Within r2SCAN meta-GGA, GaAlB2N4 (space group Cm) is found to have an atomic volume of 8.3 A^3/atom. NbWMo2Se8 (space group Pmm2) was studied in GFN1-xTB (tight binding), where its atomic volume equals 18.9 A^3/atom.